{"compound": "Hf₂SiO₆", "space_group": "C2/c, no. 15", "method": "DFT-r2SCAN", "formation enthalpy [eV/atom]": -3.52}